According to DFT-PBEsol, Ba2ZnPAs in P21/m, no. 11 has a mean distance from P to its nearest neighbour of 2.269 Å.
According to DFT (r2SCAN), GaAl2B2P3N2 in Imm2, no. 44 has a mean distance from P to its nearest neighbour of 1.950 Å.